Simulation summary

a photovoltaic cell's simulation (drift-diffusion, with HSE06's gap and AMSET on r²SCAN's bands) predicts that Sn1 Sr2 (Fm-3m, #225) (light: 638, lifetime: 1, gap: HSE06, bands: semilocal) has a PCE under a 638 nm laser of 12.9 %, a Voc (638 nm laser) of 0.40 V, an I_sc per watt of incident laser power at 638 nm of 467 mA/W and a fill factor under 638 nm laser illumination of 69 %.
a photovoltaic cell's simulation (drift-diffusion, with HSE06's gap and AMSET on r²SCAN's bands) gives As1 Sb1 Se3 (Pnma, #62) a PCE under a 638 nm laser of 19.2 %, a fill factor under 638 nm laser illumination of 73 %, an I_sc per watt of incident laser power at 638 nm of 512 mA/W and a Voc (638 nm laser) of 0.51 V.
a photovoltaic cell's simulation (drift-diffusion, with HSE06's gap and AMSET on r²SCAN's bands) gives As2 Se2 Te1 (P2_1/c, #14) (light: 638, lifetime: 1, gap: HSE06, bands: semilocal) a PCE under a 638 nm laser of 45.3 %, a Voc (638 nm laser) of 1.09 V, an I_sc per watt of incident laser power at 638 nm of 502 mA/W and a fill factor under 638 nm laser illumination of 82 %.
a photovoltaic cell's simulation (drift-diffusion, with HSE06's gap and AMSET on r²SCAN's bands) predicts that Bi2 I1 In1 Se4 (C2/m, #12) has a PCE under a 638 nm laser of 23.1 %, a fill factor under 638 nm laser illumination of 74 %, an I_sc per watt of incident laser power at 638 nm of 375 mA/W and a Voc (638 nm laser) of 0.83 V.
a photovoltaic cell's simulation (drift-diffusion, with HSE06's gap and AMSET on r²SCAN's bands) predicts that Be1 Hg2 Te3 (Cmc2_1, #36) has a PCE under a 638 nm laser of 25.2 %, a fill factor under 638 nm laser illumination of 77 %, an I_sc per watt of incident laser power at 638 nm of 507 mA/W and a Voc (638 nm laser) of 0.64 V.
a photovoltaic cell's simulation (drift-diffusion, with HSE06's gap and AMSET on r²SCAN's bands) gives chalcopyrite BeSnAs2 (I-42d, #122) a PCE under a 638 nm laser of 29.7 %, a fill factor under 638 nm laser illumination of 78 %, an I_sc per watt of incident laser power at 638 nm of 507 mA/W and a Voc (638 nm laser) of 0.75 V.
a photovoltaic cell's simulation (drift-diffusion, with HSE06's gap and AMSET on r²SCAN's bands) gives MgAgAs-type TiPtGe a PCE under a 638 nm laser of 0.00 %.
a photovoltaic cell's simulation (drift-diffusion, with HSE06's gap and AMSET on r²SCAN's bands) predicts that CdInSbTe (R3m) has a PCE under a 638 nm laser of 10.6 %, a fill factor under 638 nm laser illumination of 67 %, an I_sc per watt of incident laser power at 638 nm of 444 mA/W and a Voc (638 nm laser) of 0.36 V.